Calculated properties

α-cristobalite SiO2(101) with single silanols (one OH per surface Si) at 4.9 per nm², reaction O-Ni(C5H5)* + NH3 → O-Ni(NH2)* + CpH (co-reactant's ligand exchange; following O-H* + NiCp2 → O-Ni(C5H5)* + CpH; the grafted Ni is bonded to one O of the surface), 1.63 nm² cell by ωB97M-V//r2SCAN+rVV10 (remark: not checked against measurements) -> pre-reaction adsorption energy, negative when bound -1.05 eV, energy change on going from the separated reactants to the separated products 1.31 eV, energy of reaction from isolated reactants to isolated products, at the best site identified 1.08 eV, reaction energy ΔE, separated reactants → adsorbed products (before desorption) 0.64 eV, ΔE_des of the gaseous product 0.67 eV